DFT results

With r2SCAN+rVV10, we obtain for orthorhombic distrontium silicide (001) grown on cubic lead sulfide (100) an interfacial work of separation of 1.01 J/m^2, a closest atomic contact across the interface of 2.83 Å and a dipole potential step across the interface of -0.949 eV. With r2SCAN+rVV10, we obtain for cubic germanium(100) grown on rhombohedral lithium cobalt oxide (10-14) an interfacial work of separation of 1.33 J/m^2, a closest atomic contact across the interface of 1.91 Å and a dipole potential step across the interface of 0.473 eV. With r2SCAN+rVV10, we obtain for orthorhombic Ba2ZnSb2(110) grown on tetragonal copper aluminum diselenide (101) an interfacial work of separation of 0.713 J/m^2, a closest atomic contact across the interface of 2.47 Å and a dipole potential step across the interface of -1.51 eV. With r2SCAN+rVV10, we obtain for CsCl-type LiTl(100) grown on orthorhombic nickel monosilicide (001) an interfacial work of separation of 2.01 J/m^2, a closest atomic contact across the interface of 2.52 Å and a contact potential difference V_CPD of -1.64 eV. Calculations on orthorhombic dicobalt silicide (100) grown on tetragonal molybdenum disilicide (001) with r2SCAN+rVV10 yield an interfacial work of separation of 5.11 J/m^2, a closest atomic contact across the interface of 2.16 Å and a contact potential difference V_CPD of -0.553 eV. Calculations on tetragonal InGaP2(100) [zincblende (110)] grown on orthorhombic osmium diphosphide (101) with r2SCAN+rVV10 yield an interfacial work of separation of 1.71 J/m^2, a closest atomic contact across the interface of 2.19 Å and a dipole potential step across the interface of -0.384 eV. With r2SCAN+rVV10, we obtain for Pnma MoO3(100) on F-43m VFeSb(110) an interfacial work of separation of 1.68 J/m^2, a closest atomic contact across the interface of 1.82 Å and a dipole potential step across the interface of 2.14 eV. Calculations on hexagonal cobalt(10-10) grown on hexagonal tungsten carbide (10-10), coincidence cell 3 with r2SCAN+rVV10 yield an interfacial work of separation of 4.85 J/m^2, a closest atomic contact across the interface of 1.92 Å and a contact potential difference V_CPD of -0.636 eV. Calculations on skutterudite iridium triarsenide (110) grown on rock-salt sodium hydride (100) with r2SCAN+rVV10 yield an interfacial work of separation of 1.16 J/m^2, a closest atomic contact across the interface of 1.65 Å and a dipole potential step across the interface of 1.72 eV. Calculations on I41/a SrZnF4(001) on I41/a CaWO4(001) with r2SCAN+rVV10 yield an interfacial work of separation of 1.42 J/m^2, a closest atomic contact across the interface of 2.33 Å and a dipole potential step across the interface of -0.548 eV. Calculations on palladium(111) on a rock salt-structured sodium chloride (110) substrate with r2SCAN+rVV10 (remark: this method failed a lab check: a work of adhesion's change between two substrates) yield an interfacial work of separation of 0.720 J/m^2, an adhesion work (no more than twice the surface energy of the metal) of 0.719 J/m^2 and a wetting angle of 128 °. With r2SCAN+rVV10, we obtain for hexagonal pentatitanium trisilicide (0001) grown on monoclinic magnesium metagermanate (11-1) (remark: this method failed a lab check: work of separation) an interfacial work of separation of 3.17 J/m^2. Calculations on monoclinic zinc metavanadate (10-1) grown on antifluorite sodium telluride (111) with r2SCAN+rVV10 yield an interfacial work of separation of 0.364 J/m^2, a closest atomic contact across the interface of 2.26 Å and a dipole potential step across the interface of 1.14 eV. With r2SCAN+rVV10, we obtain for I4/mcm Ni2B(101) on Fm-3m Au(111), fit 2 an interfacial work of separation of 3.01 J/m^2, a closest atomic contact across the interface of 2.22 Å and a contact potential difference V_CPD of -0.286 eV. With r2SCAN+rVV10, we obtain for zinc(0001) on a TaN-terminated ε-Fe2N-structured ditantalum nitride (10−11) substrate an interfacial work of separation of 1.92 J/m^2, an adhesion work (no more than twice the surface energy of the metal) of 1.15 J/m^2, a wetting angle of 0 ° and an interlayer distance at the interface of 1.98 Å. With r2SCAN+rVV10, we obtain for monoclinic Ni3Sn4(001) grown on cubic Mg3NF3(100) (remark: this method failed a lab check: work of separation) an interfacial work of separation of 0.678 J/m^2. With r2SCAN+rVV10, we obtain for Pnma SrTa2O6(001) on Fd-3m Si(110) an interfacial work of separation of 1.34 J/m^2, a closest atomic contact across the interface of 1.75 Å and a dipole potential step across the interface of -1.99 eV. With r2SCAN+rVV10, we obtain for cubic lead titanate (100) grown on orthorhombic lead zirconate (100) an interfacial work of separation of 1.03 J/m^2, a closest atomic contact across the interface of 1.95 Å and a dipole potential step across the interface of 0.652 eV. With r2SCAN+rVV10, we obtain for hexagonal NdGa2(10-11) grown on hexagonal LaGa2(10-11) an interfacial work of separation of 2.41 J/m^2, a closest atomic contact across the interface of 2.46 Å and a contact potential difference V_CPD of 0.249 eV. With r2SCAN+rVV10, we obtain for C15 YRh2(110) grown on cubic LuRh2(110), coincidence cell 3 an interfacial work of separation of 4.62 J/m^2, a closest atomic contact across the interface of 2.60 Å and a contact potential difference V_CPD of -0.123 eV. With r2SCAN+rVV10, we obtain for cubic gallium arsenide (111)B grown on cubic indium phosphide (111)A, coincidence cell 3 an interfacial work of separation of 2.03 J/m^2, a closest atomic contact across the interface of 2.42 Å and a dipole potential step across the interface of 0.568 eV. With r2SCAN+rVV10, we obtain for Im-3 IrP3(110) on I-42d CuInSe2(110) an interfacial work of separation of 1.48 J/m^2, a closest atomic contact across the interface of 2.27 Å and a dipole potential step across the interface of -0.203 eV. Calculations on fluorite-type nickel disilicide (111) grown on fergusonite neodymium niobate (22-1) with r2SCAN+rVV10 (remark: this method failed a lab check: work of separation) yield an interfacial work of separation of 1.22 J/m^2. Calculations on Fm-3m Au(111) on C2/c ZrMo2O8(20-1) with r2SCAN+rVV10 (remark: this method failed a lab check: work of separation) yield an interfacial work of separation of 0.485 J/m^2. Calculations on mullite-type Bi2Al4O9(100) grown on tetragonal zinc tin arsenide (110) with r2SCAN+rVV10 yield an interfacial work of separation of 0.647 J/m^2, a closest atomic contact across the interface of 1.88 Å and a dipole potential step across the interface of -1.80 eV. With r2SCAN+rVV10, we obtain for bcc niobium(110) grown on orthorhombic silicon diselenide (010) (remark: this method failed a lab check: work of separation) an interfacial work of separation of 2.58 J/m^2. With r2SCAN+rVV10, we obtain for L10 NbIr(101) grown on hexagonal ruthenium(10-11) an interfacial work of separation of 5.51 J/m^2, a closest atomic contact across the interface of 2.51 Å and a contact potential difference V_CPD of -0.687 eV. With r2SCAN+rVV10, we obtain for I4/mmm In(101) on Im-3m Fe(110), fit 2 an interfacial work of separation of 2.52 J/m^2, a closest atomic contact across the interface of 2.59 Å and a contact potential difference V_CPD of -0.995 eV. Calculations on sodium(110) on a rock salt-structured magnesium oxide (001) substrate with r2SCAN+rVV10 (remark: this method failed a lab check: a work of adhesion's change between two substrates) yield an interfacial work of separation of 0.280 J/m^2, an adhesion work (no more than twice the surface energy of the metal) of 0.282 J/m^2 and a wetting angle of 85.8 °. With r2SCAN+rVV10, we obtain for tetragonal Ir3Si(101) grown on rhombohedral iridium trifluoride (01-12) (remark: this method failed a lab check: work of separation) an interfacial work of separation of 1.39 J/m^2. Calculations on tetragonal tin(110) grown on cubic FeNi3(110) with r2SCAN+rVV10 yield an interfacial work of separation of 3.13 J/m^2, a closest atomic contact across the interface of 2.51 Å and a contact potential difference V_CPD of 0.0929 eV. Calculations on tetragonal zirconium dihydride (101) grown on bcc tungsten(111), coincidence cell 3 with r2SCAN+rVV10 yield an interfacial work of separation of 3.18 J/m^2, a closest atomic contact across the interface of 1.86 Å and a contact potential difference V_CPD of -0.428 eV.